Within r²SCAN, the (211) face of RuBe3 intermetallic (I4/mmm) is found to have a surface formation energy of 2.59 J/m^2.

Within r²SCAN, the (01-12) face of copper silicide (Cu3Si2) (R-3m) is found to have a surface formation energy of 0.96 J/m^2.

The (210) face of (C2H6)(CH4)(HCl)2(PCl2F) (P-1) was studied in r2SCAN+rVV10, where its surface formation energy equals 0.09 J/m^2.

Within r²SCAN, the (110) face of tungsten iron germanide (WFeGe) (F-43m) (no spin) is found to have a surface formation energy of 2.94 J/m^2.

Within r2SCAN+rVV10, Cs2MgGeTe4(100) surface (C2) is found to have a surface formation energy of 0.26 J/m^2.

HfTaPS(112) surface (Imm2) was studied in r²SCAN, where its surface formation energy equals 1.94 J/m^2.

Within r2SCAN+rVV10, C2H2B3N3(11-26) surface (R3m) (remark: may be polar) is found to have a surface formation energy of 3.55 J/m^2.

Sb2As(01-12) surface (P-3m1) was studied in r2SCAN+rVV10, where its surface formation energy equals 0.38 J/m^2.

Within r²SCAN, the (11-21) surface of OsGaAl (P3112) is found to have a surface formation energy of 1.93 J/m^2.

Within r²SCAN, the (100) face of copper tantalum niobium telluride (Cu6TaNbTe8) (F-43m) (remark: may be polar) is found to have a surface formation energy of 0.49 J/m^2.

Within r²SCAN, KSr3Ti2Ta2O12(201) surface (P4/mmm) is found to have a surface formation energy of 1.32 J/m^2.

Within r²SCAN, the (100) face of strontium titanium tin oxide (SrTi2SnO6) (I4mm) (remark: perhaps lowered by a distortion) is found to have a surface formation energy of 1.11 J/m^2.

Within r2SCAN+rVV10, the (211) face of potassium indium chloride (KIn3Cl6) (Pmc21) (remark: perhaps lowered by a distortion) is found to have a surface formation energy of 0.10 J/m^2.

The (12-38) face of Ta2Ru4ZnSn intermetallic (R-3m) was studied in r²SCAN, where its surface formation energy equals 2.85 J/m^2.

Within r2SCAN+rVV10, the (10-13) face of strontium tantalum oxide (Sr5Ta4O15) (P-3m1) is found to have a surface formation energy of 1.34 J/m^2.

Within r²SCAN, the (101) face of magnesium tungsten molybdenum nitride (MgWMoN4) (P2/m) is found to have a surface formation energy of 2.77 J/m^2.

La3Ti2Ge2Si2N11(001) surface (P42bc) was studied in r²SCAN (remark: may be polar), where its surface formation energy equals 2.10 J/m^2.

Within r²SCAN, Sr3Ca2Ge2N6(132) surface (C2/m) is found to have a surface formation energy of 0.98 J/m^2.

Within GGA-PBEsol, the (103) face of yttrium germanide (YGe2) (I41/amd) is found to have a surface formation energy of 0.72 J/m^2.

Within r²SCAN, BaSr3In6Ga2Ge15(12-32) surface (R3) (remark: may be polar) is found to have a surface formation energy of 0.70 J/m^2.

The (211) face of bismuth cadmium selenide (Bi2CdSe4) (Fd-3m) was studied in r²SCAN, where its surface formation energy equals 0.30 J/m^2.

Within r²SCAN, the (10-2) face of lithium copper sulfide (Li2Cu5S5) (C2) is found to have a surface formation energy of 0.47 J/m^2.

Within r2SCAN+rVV10, Cd2PCl(110) surface (I-42d) is found to have a surface formation energy of 0.45 J/m^2.

Within r²SCAN, the (112) face of nickel beryllium silicide (Ni4BeSi) (P4/mmm) (no spin) is found to have a surface formation energy of 2.36 J/m^2.